Relaxed structures from a DFT study of Zr at the Σ9 (221)[1-10] symmetric tilt grain boundary in fcc Rh

They can include metastable forms and reference structures, such as a clean host or a free molecule. Learned potentials proposed many of the starting structures, and made any amorphous part.

A periodic cell (Rh151Zr), relaxed in r2SCAN with the first 24 atoms held:
152
Lattice="5.3749 8.0623 0 -5.3749 8.0623 0 0 0 24.6096" pbc="T T T"
Rh 0.672 2.05 0.546
Rh -2.016 10.112 0.546
Rh 0.672 10.112 0.546
Rh 3.359 10.112 0.546
Rh -0.672 4.211 1.101
Rh 2.016 4.21 1.101
Rh -0.672 12.273 1.101
Rh 2.016 12.273 1.101
Rh -2.016 6.545 1.684
Rh 0.672 6.545 1.684
Rh 3.359 6.545 1.684
Rh 0.672 14.607 1.684
Rh -0.672 2.514 22.925
Rh -3.359 10.576 22.925
Rh -0.672 10.576 22.925
Rh 2.016 10.576 22.925
Rh -4.703 8.241 23.508
Rh -2.016 8.241 23.508
Rh 0.672 8.241 23.508
Rh 3.359 8.241 23.508
Rh -3.359 6.081 24.064
Rh -0.672 6.081 24.064
Rh 2.016 6.081 24.064
Rh -0.672 14.143 24.064
Rh -3.361 8.731 2.357
Rh -0.673 8.73 2.358
Rh 2.015 8.731 2.356
Rh 4.702 8.731 2.361
Rh 0.67 2.922 3.009
Rh -2.016 10.983 3.007
Rh 0.671 10.984 3.007
Rh 3.359 10.984 3.009
Rh -3.359 5.171 3.602
Rh -0.672 5.171 3.607
Rh 2.014 5.171 3.602
Rh -0.672 13.231 3.612
Rh -4.704 7.398 4.241
Rh -2.018 7.396 4.24
Rh 0.671 7.397 4.24
Rh 3.357 7.398 4.241
Rh -0.673 1.573 4.904
Rh -3.362 9.634 4.891
Rh -0.673 9.635 4.895
Rh 2.017 9.634 4.891
Rh -2.014 3.835 5.51
Rh 0.671 3.835 5.51
Rh -2.019 11.895 5.511
Rh 0.676 11.895 5.511
Rh -3.363 6.061 6.143
Rh -0.672 6.059 6.145
Rh 2.018 6.061 6.144
Rh -0.672 14.118 6.126
Rh -4.709 8.276 6.79
Rh -2.019 8.279 6.776
Rh 0.672 8.279 6.776
Rh 3.363 8.277 6.79
Rh -0.671 2.471 7.401
Rh -3.351 10.546 7.374
Rh -0.671 10.546 7.39
Rh 2.008 10.546 7.373
Rh -2.018 4.721 8.044
Rh 0.675 4.721 8.044
Rh -2.01 12.796 8.042
Rh 0.668 12.795 8.042
Rh -3.367 6.948 8.693
Rh -0.672 6.941 8.697
Rh 2.022 6.948 8.693
Rh -0.672 15.014 8.735
Rh 0.668 1.126 9.299
Rh -2.013 9.19 9.272
Rh 0.67 9.19 9.272
Rh 3.365 9.189 9.299
Rh -0.673 3.374 9.922
Rh 2.024 3.368 9.89
Rh -0.672 11.449 9.921
Rh 2.006 11.43 9.889
Rh -2.021 5.559 10.614
Rh 0.674 5.559 10.614
Rh 3.346 5.566 10.605
Rh 0.682 13.627 10.605
Rh -3.326 7.889 11.176
Rh -0.671 7.906 11.23
Rh 1.984 7.889 11.176
Zr 4.704 7.972 11.523
Rh -2.013 10.069 11.736
Rh 0.667 10.069 11.736
Rh 0.72 2.111 11.755
Rh 3.308 10.172 11.755
Rh -3.38 5.988 12.846
Rh 2.027 5.987 12.846
Rh -0.676 6.002 12.854
Rh -0.676 13.912 12.867
Rh -2.008 3.877 13.471
Rh 0.659 3.877 13.472
Rh -2.044 11.843 13.462
Rh 0.695 11.843 13.461
Rh -0.676 1.543 13.983
Rh -0.676 9.538 13.967
Rh -3.367 9.555 13.981
Rh 2.016 9.555 13.981
Rh -4.72 7.379 14.643
Rh 3.372 7.378 14.643
Rh -2.029 7.378 14.672
Rh 0.681 7.378 14.672
Rh -3.37 5.139 15.337
Rh 2.024 5.14 15.338
Rh -0.673 5.157 15.354
Rh -0.673 13.173 15.353
Rh 0.675 2.888 15.937
Rh -2.018 10.928 15.934
Rh 0.67 10.928 15.934
Rh 3.353 10.952 15.937
Rh 4.701 8.725 16.541
Rh -3.37 8.716 16.552
Rh -0.673 8.713 16.554
Rh 2.024 8.716 16.551
Rh -2.02 6.488 17.222
Rh 0.675 6.489 17.221
Rh 3.364 6.487 17.217
Rh 0.666 14.549 17.217
Rh -0.675 4.227 17.837
Rh 2.016 4.225 17.835
Rh -0.675 12.28 17.837
Rh 2.009 12.287 17.835
Rh 0.669 2.006 18.463
Rh -2.019 10.062 18.464
Rh 0.671 10.061 18.464
Rh 3.358 10.068 18.463
Rh -3.363 7.853 19.099
Rh -0.672 7.852 19.1
Rh 2.018 7.853 19.098
Rh 4.703 7.855 19.096
Rh -2.019 5.592 19.712
Rh 0.671 5.592 19.712
Rh 3.358 5.591 19.71
Rh 0.668 13.654 19.71
Rh -0.674 3.353 20.37
Rh 2.013 3.351 20.37
Rh -0.675 11.411 20.369
Rh 2.012 11.414 20.37
Rh 0.67 1.131 21.004
Rh -2.018 9.191 21.004
Rh 0.671 9.191 21.004
Rh 3.358 9.194 21.004
Rh -3.362 6.946 21.599
Rh -0.673 6.946 21.6
Rh 2.015 6.946 21.599
Rh -0.674 15.009 21.599
Rh -2.018 4.697 22.248
Rh 0.671 4.697 22.248
Rh -2.017 12.759 22.245
Rh 0.67 12.759 22.245

A periodic cell (Rh151Zr), relaxed in r2SCAN with the first 24 atoms held:
152
Lattice="5.3749 8.0623 0 -5.3749 8.0623 0 0 0 24.6096" pbc="T T T"
Rh 0.672 2.05 0.546
Rh -2.016 10.112 0.546
Rh 0.672 10.112 0.546
Rh 3.359 10.112 0.546
Rh -0.672 4.211 1.101
Rh 2.016 4.21 1.101
Rh -0.672 12.273 1.101
Rh 2.016 12.273 1.101
Rh -2.016 6.545 1.684
Rh 0.672 6.545 1.684
Rh 3.359 6.545 1.684
Rh 0.672 14.607 1.684
Rh -0.672 2.514 22.925
Rh -3.359 10.576 22.925
Rh -0.672 10.576 22.925
Rh 2.016 10.576 22.925
Rh -4.703 8.241 23.508
Rh -2.016 8.241 23.508
Rh 0.672 8.241 23.508
Rh 3.359 8.241 23.508
Rh -3.359 6.081 24.064
Rh -0.672 6.081 24.064
Rh 2.016 6.081 24.064
Rh -0.672 14.143 24.064
Rh -3.361 8.724 2.355
Rh -0.673 8.725 2.361
Rh 2.016 8.724 2.355
Rh 4.702 8.728 2.364
Rh 0.67 2.919 3.007
Rh -2.019 10.977 3.01
Rh 0.674 10.977 3.009
Rh 3.36 10.981 3.008
Rh -3.36 5.164 3.61
Rh -0.672 5.164 3.609
Rh 2.015 5.163 3.61
Rh -0.672 13.222 3.58
Rh -4.705 7.385 4.244
Rh -2.018 7.384 4.245
Rh 0.671 7.384 4.246
Rh 3.358 7.386 4.243
Rh -0.673 1.56 4.901
Rh -3.348 9.634 4.873
Rh -0.672 9.625 4.903
Rh 2.003 9.634 4.873
Rh -2.018 3.817 5.519
Rh 0.675 3.817 5.518
Rh -2.013 11.881 5.515
Rh 0.67 11.881 5.513
Rh -0.672 14.104 6.134
Rh -3.37 6.04 6.157
Rh -0.672 6.038 6.155
Rh 2.026 6.039 6.157
Rh -4.696 8.268 6.776
Rh -2.016 8.256 6.781
Rh 0.671 8.256 6.781
Rh 3.35 8.268 6.775
Rh -0.672 2.448 7.402
Rh -3.372 10.488 7.387
Rh -0.672 10.513 7.397
Rh 2.027 10.489 7.387
Rh -2.025 12.742 8.043
Rh 0.682 12.741 8.043
Rh -2.017 4.692 8.057
Rh 0.674 4.691 8.057
Rh -3.331 6.917 8.695
Rh -0.672 6.917 8.702
Rh 1.987 6.916 8.695
Zr -0.673 14.958 8.809
Rh 0.684 1.134 9.298
Rh -2.017 9.17 9.29
Rh 0.674 9.169 9.289
Rh 3.347 9.197 9.299
Rh -0.673 3.367 9.932
Rh 2.022 3.373 9.944
Rh -0.672 11.422 9.929
Rh 2.007 11.436 9.944
Rh -2.011 5.54 10.641
Rh 0.664 5.539 10.643
Rh 3.336 5.478 10.693
Rh 0.693 13.541 10.692
Rh -3.368 7.885 11.196
Rh -0.672 7.886 11.196
Rh 2.024 7.885 11.196
Rh 4.703 7.917 11.304
Rh 0.678 2.007 11.768
Rh -2.018 10.044 11.761
Rh 0.67 10.045 11.761
Rh 3.349 10.07 11.768
Rh -3.355 6.049 12.878
Rh -0.675 6.041 12.867
Rh 2.004 6.048 12.878
Rh -0.676 14.084 12.881
Rh -2.016 3.879 13.413
Rh 0.668 3.878 13.412
Rh -2.02 11.931 13.405
Rh 0.673 11.931 13.406
Rh -0.677 1.544 14.001
Rh -3.363 9.597 13.996
Rh -0.676 9.598 13.992
Rh 2.01 9.597 13.996
Rh -4.707 7.415 14.684
Rh -2.016 7.416 14.687
Rh 0.669 7.417 14.687
Rh 3.359 7.414 14.684
Rh -3.361 5.158 15.329
Rh -0.673 5.16 15.328
Rh 2.014 5.158 15.329
Rh -0.673 13.216 15.329
Rh 0.671 2.912 15.924
Rh -2.018 10.972 15.924
Rh 0.67 10.972 15.924
Rh 3.357 10.975 15.924
Rh -3.361 8.75 16.56
Rh -0.673 8.75 16.559
Rh 2.015 8.75 16.56
Rh 4.702 8.751 16.56
Rh -2.017 6.507 17.218
Rh 0.671 6.507 17.218
Rh 3.359 6.506 17.218
Rh 0.67 14.568 17.218
Rh -0.675 4.244 17.831
Rh 2.013 4.244 17.831
Rh -0.675 12.305 17.831
Rh 2.013 12.306 17.831
Rh 0.67 2.026 18.465
Rh -2.018 10.088 18.464
Rh 0.671 10.088 18.465
Rh 3.358 10.088 18.464
Rh -3.36 7.867 19.096
Rh -0.672 7.869 19.097
Rh 2.015 7.868 19.097
Rh 4.703 7.868 19.096
Rh -2.018 5.606 19.71
Rh 0.67 5.606 19.71
Rh 3.357 5.605 19.71
Rh 0.669 13.668 19.71
Rh -0.674 3.366 20.37
Rh 2.013 3.366 20.371
Rh -0.674 11.428 20.37
Rh 2.014 11.428 20.371
Rh 0.67 1.139 21.002
Rh -2.017 9.202 21.001
Rh 0.67 9.202 21.001
Rh 3.358 9.202 21.001
Rh -3.361 6.953 21.599
Rh -0.673 6.954 21.599
Rh 2.014 6.953 21.599
Rh -0.673 15.016 21.599
Rh -2.017 4.702 22.249
Rh 0.671 4.702 22.249
Rh -2.016 12.765 22.249
Rh 0.67 12.764 22.249

A periodic cell (Rh151Zr), relaxed in r2SCAN with the first 24 atoms held:
152
Lattice="5.3749 8.0623 0 -5.3749 8.0623 0 0 0 24.6096" pbc="T T T"
Rh 0.672 2.05 0.546
Rh -2.016 10.112 0.546
Rh 0.672 10.112 0.546
Rh 3.359 10.112 0.546
Rh -0.672 4.211 1.101
Rh 2.016 4.21 1.101
Rh -0.672 12.273 1.101
Rh 2.016 12.273 1.101
Rh -2.016 6.545 1.684
Rh 0.672 6.545 1.684
Rh 3.359 6.545 1.684
Rh 0.672 14.607 1.684
Rh -0.672 2.514 22.925
Rh -3.359 10.576 22.925
Rh -0.672 10.576 22.925
Rh 2.016 10.576 22.925
Rh -4.703 8.241 23.508
Rh -2.016 8.241 23.508
Rh 0.672 8.241 23.508
Rh 3.359 8.241 23.508
Rh -3.359 6.081 24.064
Rh -0.672 6.081 24.064
Rh 2.016 6.081 24.064
Rh -0.672 14.143 24.064
Rh -3.36 8.729 2.363
Rh -0.673 8.727 2.371
Rh 2.015 8.729 2.363
Rh 4.702 8.729 2.364
Rh 0.671 2.919 3.011
Rh -2.017 10.982 3.009
Rh 0.671 10.982 3.009
Rh 3.358 10.981 3.011
Rh -3.361 5.161 3.603
Rh -0.672 5.162 3.607
Rh 2.017 5.161 3.603
Rh -0.672 13.226 3.614
Rh -4.706 7.388 4.242
Rh -2.021 7.383 4.244
Rh 0.674 7.383 4.244
Rh 3.359 7.387 4.242
Rh -0.673 1.566 4.902
Rh -3.357 9.631 4.902
Rh -0.673 9.62 4.871
Rh 2.012 9.632 4.902
Rh -2.016 3.823 5.518
Rh 0.674 3.822 5.518
Rh -2.013 11.886 5.522
Rh 0.671 11.885 5.522
Rh -3.347 6.05 6.129
Rh 2.003 6.051 6.129
Rh -0.672 6.043 6.155
Rh -0.672 14.103 6.151
Rh -4.7 8.261 6.781
Rh -2.01 8.272 6.78
Rh 0.664 8.271 6.78
Rh 3.354 8.262 6.781
Rh -0.671 2.455 7.404
Rh -3.35 10.52 7.407
Rh -0.672 10.53 7.403
Rh 2.007 10.52 7.408
Rh -2.015 4.69 8.056
Rh 0.674 4.69 8.057
Rh -2.018 12.754 8.063
Rh 0.676 12.754 8.062
Rh -3.36 6.905 8.669
Rh -0.672 6.912 8.682
Rh 2.015 6.905 8.669
Rh -0.672 14.978 8.686
Rh 0.674 1.1 9.289
Rh -2.011 9.173 9.287
Rh 0.669 9.173 9.287
Rh 3.357 9.162 9.289
Rh 1.976 3.339 9.937
Rh 2.054 11.402 9.937
Rh -0.672 3.35 9.955
Zr -0.673 11.468 10.155
Rh -2.018 5.532 10.62
Rh 0.673 5.533 10.62
Rh 3.335 5.612 10.608
Rh 0.693 13.674 10.605
Rh -0.672 7.847 11.159
Rh -3.359 7.868 11.174
Rh 2.015 7.868 11.176
Rh 4.703 7.887 11.196
Rh 0.674 1.958 11.777
Rh -2.028 9.912 11.836
Rh 0.681 9.914 11.835
Rh 3.354 10.021 11.776
Rh -3.355 6.026 12.855
Rh -0.675 6.021 12.853
Rh 2.004 6.026 12.855
Rh -0.675 14.087 12.852
Rh -2.018 3.862 13.401
Rh 0.67 3.861 13.402
Rh -2.014 11.922 13.374
Rh 0.666 11.921 13.376
Rh -0.676 1.534 14.006
Rh -3.381 9.615 14.047
Rh -0.676 9.603 14.043
Rh 2.03 9.614 14.047
Rh -4.705 7.402 14.671
Rh -2.019 7.406 14.675
Rh 0.671 7.405 14.675
Rh 3.358 7.402 14.671
Rh -3.362 5.153 15.318
Rh -0.674 5.155 15.322
Rh 2.016 5.152 15.318
Rh -0.673 13.211 15.31
Rh 0.667 2.915 15.932
Rh -2.018 10.977 15.927
Rh 0.671 10.977 15.927
Rh 3.361 10.977 15.933
Rh -3.363 8.742 16.559
Rh -0.673 8.74 16.56
Rh 2.017 8.742 16.56
Rh 4.702 8.741 16.556
Rh -2.017 6.502 17.215
Rh 0.671 6.502 17.215
Rh 3.359 6.499 17.212
Rh 0.67 14.561 17.212
Rh -0.675 4.245 17.832
Rh 2.012 4.245 17.831
Rh -0.675 12.307 17.828
Rh 2.013 12.307 17.831
Rh 0.67 2.023 18.464
Rh -2.017 10.085 18.463
Rh 0.67 10.085 18.463
Rh 3.358 10.085 18.464
Rh -3.361 7.865 19.094
Rh -0.672 7.863 19.095
Rh 2.017 7.864 19.095
Rh 4.703 7.865 19.094
Rh -2.018 5.607 19.711
Rh 0.67 5.607 19.712
Rh 3.357 5.605 19.709
Rh 0.67 13.668 19.709
Rh -0.674 3.365 20.369
Rh 2.013 3.365 20.369
Rh -0.674 11.426 20.368
Rh 2.013 11.427 20.369
Rh 0.67 1.139 21
Rh -2.018 9.2 20.998
Rh 0.671 9.2 20.998
Rh 3.358 9.201 21
Rh -3.362 6.953 21.6
Rh -0.673 6.954 21.601
Rh 2.015 6.953 21.601
Rh -0.673 15.015 21.599
Rh -2.017 4.702 22.248
Rh 0.67 4.702 22.248
Rh -2.017 12.764 22.247
Rh 0.67 12.764 22.247

A periodic cell (Rh151Zr), relaxed in r2SCAN with the first 24 atoms held:
152
Lattice="5.3749 8.0623 0 -5.3749 8.0623 0 0 0 24.6096" pbc="T T T"
Rh 0.672 2.05 0.546
Rh -2.016 10.112 0.546
Rh 0.672 10.112 0.546
Rh 3.359 10.112 0.546
Rh -0.672 4.211 1.101
Rh 2.016 4.21 1.101
Rh -0.672 12.273 1.101
Rh 2.016 12.273 1.101
Rh -2.016 6.545 1.684
Rh 0.672 6.545 1.684
Rh 3.359 6.545 1.684
Rh 0.672 14.607 1.684
Rh -0.672 2.514 22.925
Rh -3.359 10.576 22.925
Rh -0.672 10.576 22.925
Rh 2.016 10.576 22.925
Rh -4.703 8.241 23.508
Rh -2.016 8.241 23.508
Rh 0.672 8.241 23.508
Rh 3.359 8.241 23.508
Rh -3.359 6.081 24.064
Rh -0.672 6.081 24.064
Rh 2.016 6.081 24.064
Rh -0.672 14.143 24.064
Rh -3.361 8.723 2.353
Rh -0.671 8.723 2.352
Rh 2.016 8.726 2.36
Rh 4.701 8.725 2.36
Rh 0.67 2.914 3.009
Rh -2.016 10.969 3.011
Rh 0.672 10.977 3.008
Rh 3.358 10.979 3.009
Rh -3.359 5.161 3.606
Rh -0.672 5.16 3.606
Rh 2.014 5.162 3.602
Rh -0.671 13.223 3.603
Rh -4.706 7.381 4.237
Rh -2.017 7.382 4.236
Rh 0.672 7.381 4.237
Rh 3.358 7.382 4.249
Rh -0.677 1.559 4.897
Rh -3.362 9.616 4.888
Rh -0.671 9.616 4.888
Rh 2.018 9.621 4.897
Rh -2.015 3.818 5.514
Rh 0.671 3.817 5.513
Rh -2.015 11.873 5.48
Rh 0.673 11.88 5.513
Rh -3.359 6.039 6.146
Rh -0.671 6.039 6.146
Rh 2.015 6.04 6.147
Rh -0.67 14.103 6.148
Rh -4.691 8.267 6.755
Rh -2.016 8.257 6.778
Rh 0.658 8.268 6.755
Rh 3.358 8.25 6.789
Rh -0.671 2.447 7.396
Rh -3.358 10.507 7.38
Rh -0.672 10.507 7.379
Rh 2.015 10.51 7.397
Rh 0.679 4.698 8.05
Rh -2.015 12.756 8.015
Rh 0.666 12.761 8.049
Rh -2.015 4.699 8.053
Rh -3.358 6.913 8.69
Rh -0.672 6.912 8.69
Rh 2.016 6.902 8.725
Rh -0.673 14.963 8.725
Rh 0.651 1.056 9.277
Rh 0.691 9.117 9.278
Rh 3.359 9.145 9.291
Rh -2.016 9.157 9.283
Rh -0.677 3.348 9.921
Rh 1.974 3.318 9.876
Rh -0.63 11.38 9.876
Rh 2.02 11.412 9.922
Rh -2.016 5.533 10.638
Rh 0.633 5.531 10.636
Rh 0.709 13.594 10.636
Zr 3.358 5.417 10.7
Rh -3.36 7.905 11.204
Rh -0.672 7.904 11.203
Rh 2.013 7.919 11.23
Rh 4.705 7.916 11.226
Rh -2.017 10.093 11.745
Rh 0.679 2.015 11.756
Rh 0.661 10.079 11.756
Rh 3.358 10.072 11.757
Rh -3.358 6.047 12.867
Rh -0.679 6.047 12.867
Rh 1.978 6.049 12.899
Rh -0.641 14.113 12.899
Rh -2.018 3.879 13.407
Rh 0.671 3.878 13.41
Rh 0.668 11.942 13.409
Rh -2.018 11.954 13.43
Rh -0.675 1.533 13.989
Rh -3.355 9.612 13.986
Rh -0.684 9.611 13.987
Rh 2.012 9.594 13.988
Rh -4.685 7.438 14.705
Rh -2.017 7.425 14.683
Rh 0.65 7.438 14.705
Rh 3.357 7.415 14.683
Rh -3.362 5.164 15.325
Rh -0.671 5.163 15.325
Rh 2.017 5.16 15.34
Rh -0.675 13.223 15.34
Rh 0.67 2.914 15.922
Rh -2.018 10.971 15.946
Rh 0.67 10.976 15.922
Rh 3.357 10.976 15.919
Rh -3.36 8.755 16.564
Rh -0.673 8.756 16.564
Rh 2.016 8.755 16.563
Rh 4.701 8.755 16.563
Rh -2.017 6.509 17.218
Rh 0.669 6.51 17.223
Rh 3.358 6.509 17.219
Rh 0.673 14.572 17.224
Rh -0.675 4.247 17.829
Rh 2.011 4.246 17.838
Rh -0.673 12.309 17.838
Rh 2.013 12.309 17.828
Rh 0.67 2.029 18.468
Rh -2.017 10.089 18.469
Rh 0.67 10.092 18.468
Rh 3.358 10.092 18.465
Rh -3.36 7.87 19.1
Rh -0.672 7.87 19.1
Rh 2.015 7.87 19.098
Rh 4.702 7.87 19.098
Rh -2.018 5.607 19.71
Rh 0.668 5.607 19.713
Rh 3.357 5.606 19.713
Rh 0.671 13.67 19.713
Rh -0.675 3.368 20.371
Rh 2.011 3.367 20.375
Rh -0.672 11.43 20.376
Rh 2.014 11.43 20.371
Rh 0.669 1.141 21.004
Rh -2.017 9.204 21.001
Rh 0.671 9.204 21.003
Rh 3.358 9.203 21.001
Rh -3.36 6.955 21.6
Rh -0.674 6.955 21.6
Rh 2.014 6.955 21.599
Rh -0.673 15.017 21.6
Rh -2.017 4.703 22.249
Rh 0.67 4.704 22.251
Rh -2.017 12.766 22.25
Rh 0.671 12.766 22.251

A periodic cell (Rh151Zr), relaxed in r2SCAN with the first 24 atoms held:
152
Lattice="5.3749 8.0623 0 -5.3749 8.0623 0 0 0 24.6096" pbc="T T T"
Rh 0.672 2.05 0.546
Rh -2.016 10.112 0.546
Rh 0.672 10.112 0.546
Rh 3.359 10.112 0.546
Rh -0.672 4.211 1.101
Rh 2.016 4.21 1.101
Rh -0.672 12.273 1.101
Rh 2.016 12.273 1.101
Rh -2.016 6.545 1.684
Rh 0.672 6.545 1.684
Rh 3.359 6.545 1.684
Rh 0.672 14.607 1.684
Rh -0.672 2.514 22.925
Rh -3.359 10.576 22.925
Rh -0.672 10.576 22.925
Rh 2.016 10.576 22.925
Rh -4.703 8.241 23.508
Rh -2.016 8.241 23.508
Rh 0.672 8.241 23.508
Rh 3.359 8.241 23.508
Rh -3.359 6.081 24.064
Rh -0.672 6.081 24.064
Rh 2.016 6.081 24.064
Rh -0.672 14.143 24.064
Rh -3.362 8.725 2.355
Rh -0.672 8.725 2.354
Rh 2.014 8.725 2.358
Rh 4.702 8.725 2.358
Rh 0.67 2.912 3.007
Rh -2.017 10.974 3.007
Rh 0.672 10.974 3.006
Rh 3.358 10.974 3.008
Rh -3.359 5.16 3.599
Rh -0.673 5.16 3.599
Rh 2.016 5.159 3.6
Rh -0.674 13.221 3.601
Rh -4.706 7.381 4.237
Rh -2.018 7.38 4.242
Rh 0.671 7.382 4.237
Rh 3.357 7.382 4.239
Rh -0.674 1.556 4.896
Rh -3.362 9.618 4.89
Rh -0.672 9.617 4.89
Rh 2.014 9.618 4.895
Rh -2.015 3.815 5.507
Rh 0.672 3.814 5.5
Rh -2.015 11.874 5.509
Rh 0.672 11.877 5.501
Rh -3.362 6.034 6.14
Rh -0.67 6.034 6.139
Rh 2.018 6.035 6.139
Rh -0.676 14.098 6.139
Rh -2.017 8.245 6.751
Rh -4.707 8.252 6.778
Rh 0.671 8.252 6.777
Rh 3.357 8.252 6.779
Rh -0.671 2.451 7.387
Rh -3.36 10.511 7.379
Rh -0.671 10.51 7.38
Rh 2.016 10.513 7.388
Rh -2.015 4.697 8.045
Rh 0.654 4.709 8.013
Rh -2.016 12.746 8.044
Rh 0.69 12.771 8.013
Rh -3.36 6.907 8.691
Rh -0.673 6.906 8.69
Rh 2.017 6.895 8.692
Rh -0.675 14.957 8.693
Rh 0.678 1.092 9.283
Rh -2.015 9.146 9.264
Rh 0.666 9.155 9.283
Rh 3.359 9.158 9.277
Rh 1.972 3.339 9.885
Rh -0.682 3.35 9.915
Rh -0.631 11.402 9.885
Rh 2.023 11.412 9.915
Rh -2.018 5.533 10.625
Rh 0.684 5.496 10.629
Rh 0.655 13.56 10.629
Rh 3.357 5.472 10.658
Rh 4.695 7.85 11.171
Rh -3.38 7.872 11.175
Rh -0.652 7.87 11.173
Rh 2.023 7.85 11.173
Rh 0.613 1.958 11.746
Rh 0.725 10.02 11.747
Rh 3.357 10.027 11.758
Zr -2.018 10.139 11.807
Rh -3.36 6.026 12.85
Rh -0.679 6.027 12.85
Rh 1.998 6.051 12.872
Rh -0.664 14.112 12.872
Rh -2.018 3.865 13.402
Rh 0.681 3.863 13.394
Rh 0.658 11.926 13.396
Rh -2.019 12.007 13.496
Rh -0.681 1.54 14.002
Rh -3.409 9.608 14.033
Rh -0.631 9.607 14.033
Rh 2.017 9.602 14.002
Rh -4.698 7.412 14.681
Rh -2.018 7.421 14.665
Rh 0.662 7.413 14.682
Rh 3.357 7.415 14.687
Rh -3.356 5.161 15.319
Rh -0.677 5.16 15.318
Rh 1.997 5.182 15.366
Rh -0.655 13.244 15.365
Rh 0.667 2.928 15.935
Rh -2.017 10.976 15.933
Rh 0.673 10.989 15.934
Rh 3.358 10.978 15.923
Rh -3.354 8.751 16.572
Rh -0.679 8.751 16.574
Rh 2.012 8.753 16.562
Rh 4.704 8.753 16.561
Rh -2.016 6.508 17.212
Rh 0.666 6.511 17.222
Rh 3.358 6.513 17.229
Rh 0.677 14.574 17.222
Rh -0.677 4.249 17.832
Rh 2.013 4.247 17.843
Rh -0.675 12.309 17.843
Rh 2.015 12.31 17.832
Rh 0.67 2.028 18.469
Rh -2.018 10.09 18.475
Rh 0.67 10.09 18.469
Rh 3.358 10.09 18.463
Rh -3.359 7.869 19.102
Rh -0.673 7.869 19.103
Rh 2.015 7.872 19.101
Rh 4.703 7.872 19.101
Rh -2.018 5.608 19.711
Rh 0.668 5.609 19.715
Rh 3.357 5.609 19.718
Rh 0.671 13.671 19.715
Rh -0.675 3.368 20.37
Rh 2.013 3.368 20.375
Rh -0.674 11.43 20.375
Rh 2.014 11.43 20.371
Rh 0.67 1.141 21.004
Rh -2.017 9.205 21.01
Rh 0.67 9.203 21.004
Rh 3.358 9.204 21.001
Rh -3.361 6.955 21.601
Rh -0.674 6.955 21.601
Rh 2.014 6.955 21.601
Rh -0.673 15.018 21.602
Rh -2.017 4.703 22.249
Rh 0.67 4.703 22.252
Rh -2.017 12.766 22.252
Rh 0.671 12.765 22.251
